GGA-PBE run on Cd4SeTe3 in P63mc (remark: doubtful: it includes the strain energy of another functional's geometry) finished: energy of mixing from CdTe and CdSe in the P63mc structure = 5.931 meV/atom
r2SCAN+D4 run on Cd2SeTe in Pmc21 (remark: doubtful: it includes the strain energy of another functional's geometry) finished: energy of mixing from CdTe and CdSe in the P63mc structure = 9.258 meV/atom